V3Mo3Sn2 (R32), same cell size and shape as V3Mo3Ge2 by HSE06 hybrid DFT => theoretical bandgap energy 0.0 eV
NaMgLaAg (F-43m) by OFR2 => theoretical bandgap energy 0.0 eV
pseudocubic Si3P4 (P-43m), +1.5% (110) biaxial strain, out-of-plane dimension fixed by HSE06 hybrid DFT => theoretical bandgap energy 1.1 eV
ordered MgSe0.5Te0.5 (P3m1), (0001) in-plane biaxial strain of -0.5% by GW (G₀W₀@PBEsol) => theoretical bandgap energy 3.0 eV
Cd2SnSiAs4 (I-42m), +3.6% uniaxial strain along [100], other dimensions held by GGA-PBEsol => theoretical bandgap energy 0.0 eV
ordered CuIn0.5Ga0.5S2 (I-4), [001], [110] shear strain component = +3.6% by WC => theoretical bandgap energy 0.5 eV
Ba6S5Te (C2/m) by GW (G₀W₀@r2SCAN) => theoretical bandgap energy 3.3 eV
Cu2YGaS4 (I-4) by GGA-PBEsol => theoretical bandgap energy 1.4 eV
Au3CoNi2O6 (C2/m) by HSE06 hybrid DFT (remark: not the ground state) => theoretical bandgap energy 0.0 eV
diindium pentatelluride (C2/m), +1.5% [010] uniaxial strain by HSE06+D3(BJ) => theoretical bandgap energy 0.9 eV
Mg2Cd3S3Se2 (R3m), +1.5% biaxial strain in the (0001) plane by r2SCAN meta-GGA => theoretical bandgap energy 1.5 eV
Zr2CdZn6 (P6/mmm) by rev-vdW-DF2 => theoretical bandgap energy 0.0 eV
ordered Mg0.5Zn0.5Hf2 (P4/mmm) by vdW-DF2 => theoretical bandgap energy 0.0 eV
Sr2CaBN3 (P4/mmm) by HSE06 hybrid DFT => theoretical bandgap energy 1.7 eV
InGa3Al2P6 (Pmm2) by DD-r2SCANH => theoretical bandgap energy 2.2 eV
BaSnZnSb2 (Cmc21), at 1 GPa by r2SCAN+SOC => theoretical bandgap energy 0.0 eV
CaZrO3 (R-3) by HSE06 hybrid DFT => theoretical bandgap energy 6.6 eV
ZrTe2S (P21/m) by HSE06+D3(BJ) => theoretical bandgap energy 0.0 eV
Pt3Si (Pm-3m) by GGA-PBEsol => theoretical bandgap energy 0.0 eV
ordered Rb0.5Li0.5F (Cmcm) by HSE06 hybrid DFT => theoretical bandgap energy 8.5 eV
Hg3TeS2 (C2) by rVV10+U => theoretical bandgap energy 1.2 eV
ordered Zr0.5Ti0.5Te2 (P2/m), [010], [100] shear strain component = +1.8% by r2SCAN+rVV10 => theoretical bandgap energy 0.0 eV
Li2CdSn (F-43m) by HSE06 hybrid DFT => theoretical bandgap energy 0.0 eV
CoRu3 (P4/mmm) by HSE06 hybrid DFT => theoretical bandgap energy 0.0 eV